[DFT-PBEsol] tetragonal Co2 Mn2 Pb1 Sn1 Zr2 (space group P-4m2), (1,1) superlattice (remark: not the ground state; doubtful: the cells may be in different spin or electronic states, so their differences needn't come from the stated change): formation energy from the elements = 0.0 eV per atom
[DFT-PBEsol] orthorhombic Al1 Au1 Sn1 (space group Pmmn), (2,2) superlattice: crystal density = 8.842 g/cc, nearest-neighbor distance averaged over all atoms = 2.651 Å, a = 4.396 Å, b-axis lattice constant = 6.404 Å, c lattice constant = 9.144 Å, mean nearest-neighbour (NN) distance of aluminum for a coordination number of 4 = 2.629 Å
[PBEsol+DMFT] tetragonal Co1 Cr6 Rh1 (space group P-4m2), (2,2) superlattice: calculated band-gap energy = 0.0 eV
[rev-vdW-DF2] TaS2 (tantalum disulfide), nanosheet, two monolayers stacked with a 180° twist, sulfur above tantalum: work function Φ = 6.2 eV